| compound | symmetry | case | method | remark | result |
|---|---|---|---|---|---|
| GaAlAsSb | Pmm2, #25 | - | LDA | - | calculated electronic band gap 0.15 eV |
| Ti8Fe2ZnCd | I4/mmm, #139 | - | HSE06 | - | near-Fermi-level density of states (DOS, window half-width ≈ 0.4 eV) 0.484 states/eV per atom |
| CaTlSbBr2Cl4 | C2 | - | r2SCAN | - | V/N 34.1 Å³/atom |
| CaYAgTe3 | Cmcm | - | PET-MAD-S 1.6 (machine-learned potential) | - | formation enthalpy -1.36 eV per atom |
| CSi3 | C2/m, #12 | - | PBEsol | - | lowest zone-center optical phonon frequency (negative if imaginary) 104.9 cm⁻¹ |
| In3AlAs4 | R3m | - | HSE06 | - | V/N 27.0 Å³/atom |
| AlGaNAs | Pmc21, #26 | - | HSE06 | - | maximum phonon frequency at Γ (simulation cell) 562.0 cm⁻¹ |
| HgZn2S3 | Imm2 | - | PET-OMAD-S+D3(BJ) (machine-learned potential) | - | V/N 20.4 Å³/atom |
| Sc6O | P-31m, #162 | at 1 GPa | optB88-vdW | - | V/N 20.2 Å³/atom |
| TaMoCN | Pmn21, #31 | on the lattice of TaNbCN | rev-vdW-DF2 | - | near-Fermi-level density of states (DOS, window half-width ≈ 0.2 eV) 0.454 states/eV per atom |
| gamma-CuTi-type TiAg | - | +3.6% shear strain between [100] and [001] | MACE-MPA-0 (machine-learned potential) | - | energy relative to the unstrained structure 3.857 meV atom⁻¹; shear stress component 1.946 GPa |
| hexagonal-diamond Ge | P63/mmc | +1.6% biaxial strain in the (0001) plane | HSE06 | doubtful: the run may have ended in a false, metastable or unconverged electronic or spin state | calculated electronic band gap 0.00 eV |